Computed values

formula & system & method & remark & result \\
\hline
surface-hydroxylated anatase TiO₂(001) (4.7 OH_t/nm²) & surface Ti atom (bonded to 5 O, and to N of the adsorbate; 1.5 Å below the adsorbate-free surface's top heavy atom) beside intact adsorbed NEt3, coverage 0.78 per nm² & HSE06 ΔSCF on r2SCAN+rVV10 geometries & the real surface's full reconstruction is left out; its calibration, in a metal, may not carry over; at best metastable, as a reacted form is lower; less sure for a transition metal in a compound & Ti 2p3/2 core-level binding energy (CLBE, from the surface's pre-adsorption vacuum level, aligned to one measured peak) 463.62 eV \\
β-Si₃N₄(0001) (6.0 OH/nm², 6.0 NH/nm²) & Ti atom (in C8H25N4Ti; bonded to 4 N, and to O of the surface) of reacted Ti(NMe2)4 (turned into C8H25N4Ti (with H from the slab, on O)), coverage 0.67 per nm² & HSE06 ΔSCF on r2SCAN+rVV10 geometries & its lab check passed, but had no case like this; the surface is metastable, as it has a lower form; its calibration, in a metal, may not carry over; other products may be lower; less sure for a transition metal in a compound & Ti 2p3/2 core-level binding energy (CLBE, from the surface's pre-adsorption vacuum level, aligned to one measured peak) 461.24 eV \\
TiN(100) (clean surface) & surface Ti atom (bonded to 5 N, and to Cl of the adsorbate; 0.1 Å above the adsorbate-free surface's top heavy atom) beside the adsorbed product of the step TiCl4 → TiCl3* + Cl*, coverage 0.86 per nm² & RPBE ΔSCF on r2SCAN+rVV10 geometries & its lab check passed, but had no case like this; not fully relaxed in its magnetic state; its calibration, in a metal, may not carry over; the product may have lower forms & binding energy of the Ti 2p3/2 photoemission line (zero at the Fermi level, calibrated using one measured line) 455.26 eV \\
GaN(101̄0) (clean surface) & Ti atom (bonded to 4 Cl, and to 2 N of the surface) of intact adsorbed TiCl4, coverage 1.01 per nm² & HSE06 ΔSCF on r2SCAN+rVV10 geometries & its lab check passed, but had no case like this; partly dissociated, with a bond stretched by over 18%; its calibration, in a metal, may not carry over; less sure, as electrons probably drifted into a level that the hole pulls down; less sure for a transition metal in a compound & Ti 2p3/2 core-level binding energy (CLBE, from the surface's pre-adsorption vacuum level, aligned to one measured peak) 462.21 eV \\
clean C54-TiSi₂(001) & surface Ti atom (bonded to 7 Si, and to Br of the adsorbate; level with the adsorbate-free surface's top heavy atom) beside adsorbed atomic Br, coverage 0.64 per nm² & r2SCAN ΔSCF on r2SCAN+rVV10 geometries & its lab check passed, but had no case like this; the thin slab distorts; the surface is metastable, as it has a lower form; includes a rearrangement of the slab; its calibration, in a metal, may not carry over; a bond of the surface opens & binding energy of the Ti 2p3/2 photoemission line (zero at the Fermi level, calibrated using one measured line) 454.01 eV \\
clean (110) surface of tungsten & Ti atom (bonded to 4 N) of intact adsorbed Ti(NMe2)4, coverage 0.88 per nm² & RPBE ΔSCF on r2SCAN+rVV10 geometries & its lab check passed, but had no case like this; its calibration, in a metal, may not carry over; at best metastable, as a reacted form is lower; less sure for a transition metal in a compound & binding energy of the Ti 2p3/2 photoemission line (zero at the Fermi level, calibrated using one measured line) 454.73 eV \\
orthorhombic Hf₀.₅Zr₀.₅O₂ thin film between (111)-oriented TiN electrodes, with 5.6 additional oxygen atoms per square nanometer & Ti atom (bonded to 3 N at 2.01 to 2.09 Å, 2 O at 2.11 to 2.36 Å and 1 F at 2.56 Å; bonded to the added F; in the electrode's outer plane that the polarization points towards) at interstitial F (2.4 Å into the orthorhombic Hf0.5Zr0.5O2 from the electrode's outer plane that the polarization points towards) in a stack & r2SCAN ΔSCF & atoms' shifts narrowly missed their lab check; one small model of the interface; the oxide has a head-to-head domain wall & Ti 2p3/2 CEBE (zero at EF, scale calibrated to one measured line) 454.87 eV; Ti 2p binding energy shift with respect to the average peak position within the electrode without the defect -0.28 eV \\
OH- and H-passivated Ge(100)-2×1 (one of each per dimer, OH lining one side of the row and H the other) & Ti atom (in C6H18N3Ti; bonded to 3 N, and to O of the surface) of the adsorbed product of the step O-H* + Ti(NMe2)4 → O-Ti(NMe2)3* + HNMe2, coverage 0.78 per nm² & PBEsol ΔSCF on r2SCAN+rVV10 geometries & its lab check passed, but had no case like this; its calibration, in a metal, may not carry over; the product may have lower forms; less sure, as electrons probably drifted into a level that the hole pulls down; less sure for a transition metal in a compound & Ti 2p3/2 core-level binding energy (CLBE, from the surface's pre-adsorption vacuum level, aligned to one measured peak) 460.06 eV \\
metal-insulator-metal stack (amorphous SiO₂, TiN(001) electrodes, O excess of 1.7 atoms/nm²) & Ti atom (bonded to 5 N at 2.11 to 2.16 Å and 1 Si at 2.78 Å; 1.9 Å from the defect's centre; in the electrode's outer plane) at an O vacancy (1.9 Å into the amorphous SiO2 from the electrode's outer plane) in a stack & r2SCAN ΔSCF & atoms' shifts narrowly missed their lab check; one small model of the interface & Ti 2p3/2 CEBE (zero at EF, scale calibrated to one measured line) 455.39 eV; Ti 2p binding energy shift with respect to the average peak position within the electrode without the defect 0.29 eV \\
OH- and H-passivated Si(100)-2×1 (one of each per dimer, OH lining one side of the row and H the other) & Ti atom (bonded to 4 I, and to O of the surface) of intact adsorbed TiI4, coverage 0.85 per nm² & PBEsol ΔSCF on r2SCAN+rVV10 geometries & its lab check passed, but had no case like this; the surface is metastable, as it has a lower form; its calibration, in a metal, may not carry over; less sure, as electrons probably drifted into a level that the hole pulls down; less sure for a transition metal in a compound & Ti 2p3/2 core-level binding energy (CLBE, from the surface's pre-adsorption vacuum level, aligned to one measured peak) 460.61 eV \\
(010)-oriented monoclinic ZrO₂ between two (001)-oriented TiN electrodes with O added at an areal density of 5.5 nm⁻² & Ti atom (bonded to 5 N at 1.96 to 2.19 Å and 1 Cl at 2.49 Å; bonded to the added Cl; 2.4 Å into the electrode from the electrode's outer plane) at Cl on N's site (in the electrode's outer plane) in a stack & r2SCAN ΔSCF & atoms' shifts narrowly missed their lab check; one small model of the interface & Ti 2p3/2 CEBE (zero at EF, scale calibrated to one measured line) 455.09 eV; Ti 2p binding energy shift with respect to the average peak position within the electrode without the defect 0.04 eV \\